Computed values

* H2 adsorbed on Ru(0001) precovered with 1.3 cymene per nm², 1.59 nm² cell, cymene: p-cymene: rev-vdW-DF2 (remark: an adsorbed state may be short-lived) smallest bond length between H of the adsorbate and Ru of the surface 1.70 Å, length of the H–H bond in the adsorbed state 0.99 Å